DFT results

Compound; Space group; System; Theory; Remark; Lowest stable charge [e]
BiSbTe3; P2/m; chromium at an interstitial site, chemically ordered alloy; HSE06; "a lower state may be missing; a further charge may be stable; this method missed its lab check"; 0.00